restructured form of amorphous InGaZnO4 with OH, recoil ejection of Zn from the surface, 1.16 nm² slab at 0 K, Zn launched at 14.99 eV along the outward normal from 1.66 Å below the top atom, 4 bonds to substrate O, single run
functional: r2SCAN molecular dynamics
remark: a learned potential made the glass
rise in potential energy 8.13 fs into the simulation: 0.88 eV
rise in potential energy 16.71 fs into the simulation: 2.02 eV
rise in potential energy 24.19 fs into the simulation: 3.10 eV
rise in potential energy 33.19 fs into the simulation: 4.62 eV
rise in potential energy 43.69 fs into the simulation: 6.25 eV
rise in potential energy 55.69 fs into the simulation: 7.48 eV

initially bare amorphous HfO2, then modified (O replaced by 2 Br: 2.5 per nm²), recoil ejection of HfBr from the surface, kick along the outward normal to the group HfBr as a whole with ligands that it shared with its neighbours, which has 3 Hf-O, 3 Hf-Br and 1 Br-Hf bonds to the surface and whose Hf lies 1.62 Å below the highest atom, 1.19 nm² cell at 0 K, one trajectory after a recoil of 20.29 eV
functional: r2SCAN molecular dynamics
remark: a learned potential made the glass
rise in potential energy 132.77 fs into the simulation: 10.01 eV
rise in potential energy 168.73 fs into the simulation: 11.95 eV
rise in potential energy 207.73 fs into the simulation: 12.37 eV
rise in potential energy 249.72 fs into the simulation: 14.06 eV